Simulation summary

## SiO(SO4) [C2/c]
HSE06 results
calculated band gap: 7.5 eV

## LuSnSbO6 [Pna21]
r²SCAN results
calculated band gap: 3.0 eV

## rock salt LuN
r²SCAN results
net magnetization: 0.0 μB/atom

## Al2O3: the α-Al2O3(0001) surface with 1 C, 1 F, 1 O and 1 H added, structure 3b403e
PBEsol results
net change in energy since the start: -8.35 eV

## antiperovskite La3AlN [Pm-3m], (100) surface
r2SCAN+rVV10 results
surface formation energy: 1.0 J m-2

## layer of Ga18In18N36 10 nm thick containing calcium impurities
HSE06 configuration-coordinate curves results
electron capture barrier height: 0.212 eV

## Ca2TeI2 [R-3m]
r2SCAN+rVV10 results
ρ: 4.15 g/cm3
ΔE vs. competing phases: 1 meV/atom
energy of cohesion: 3.85 eV/atom

## Yb2Pd2Cd [P4/mbm]
r²SCAN results
ρ: 10.28 g/cm3
ΔE vs. competing phases: 5 meV/atom
energy of cohesion: 3.41 eV/atom
D(EF): 0.98 per eV per atom

## corundum-type Ga2O3, (01-12) surface plane
r²SCAN results
surface formation energy: 1.5 J m-2

## LiIrAl2 [Fm-3m]
PBE results
ρ: 7.63 g/cm3
ΔE vs. competing phases: -123 meV/atom
energy of cohesion: 4.68 eV/atom
D(EF): 0.39 per eV per atom

## YIr3B2 [P6/mmm], (11-21) surface plane
PET-MAD (on structures that it relaxed, not DFT) results
MLIP activation barrier Ea for N2 dissociation from the gas phase at MLIP-optimized geometries: 0.26 eV

## CuMg2O2Cl [R-3m]
r²SCAN results
heat of formation: -2.1 eV/atom